Calculated properties

Formula & Space group & System & Theory & Onset temperature of the first change in average crystal symmetry in MD heating runs using a universal machine-learning potential [K] \\
\hline
CsK4CuAs2 & P63/mmc & temperature: 1200 & PET-MAD, by heating in classical dynamics & 1088 \\